Formula & Case & Theory & Remark & Binding energy relative to interstitial H 4.9 Å into amorphous In$_2$O$_3$, bound positive, Fermi level at the amorphous In$_2$O$_3$ valence band edge [eV] & Hydrogen binding energy with respect to interstitial H 4.9 Å into amorphous In$_2$O$_3$ (positive = bound), Fermi level in the middle of the amorphous In$_2$O$_3$ band gap [eV] & Binding energy (positive if bound) relative to interstitial H 4.9 Å into the amorphous In$_2$O$_3$, Fermi level at the CBM of amorphous In$_2$O$_3$ [eV] \\
\hline
substitutional Ge on an In site with added H near the amorphous HfO$_2$/amorphous In$_2$O$_3$ interface & depth in a-In$_2$O$_3$ = 3.1 Å, relative to interface 1 & HSE06 hybrid DFT & one site in one model; includes a wider rearrangement of the stack; not checked against measurements & -0.32 & -0.32 & -0.34 \\